First-principles data

The initial uptake of bis(cyclopentadienyl)dimethylhafnium after the inhibitor bis(dimethylamino)dimethylsilane (100 Pa; a full layer wherever it stays) on bare W(110) vs. amorphous Si<sub>3</sub>N<sub>4</sub>, NH<sub>2</sub> and NH densities 4.3 and 4.3 nm⁻² (P<sub>prec</sub> = 10 Pa) was studied in transition-state theory on rev-vdW-DF2//r2SCAN+rVV10 (no better than guessing on published processes) (remark: this method missed its lab check on sticking probabilities; first steps on ideal surfaces, not a film's selectivity; one patch of a glass that a learned potential made; the limits are for a further step that takes 1 s or no time; the slab has a lower form; this approach missed its lab check on selectivity; uptake on W(110) is rough), where its lower limit of log10 of the uptake rate on W(110) over that on Si3N4 (150 °C) equals -20.3, its lower limit of log10 of the uptake rate on W(110) over that on Si3N4 (250 °C) equals -19.0, its lower limit of log10 of the uptake rate on W(110) over that on Si3N4 (350 °C) equals -18.1, its upper limit of log10 of the uptake rate on W(110) over that on Si3N4 (150 °C) equals -14.4, its upper limit of log10 of the uptake rate on W(110) over that on Si3N4 (250 °C) equals -11.8 and its upper limit of log10 of the uptake rate on W(110) over that on Si3N4 (350 °C) equals -10.1.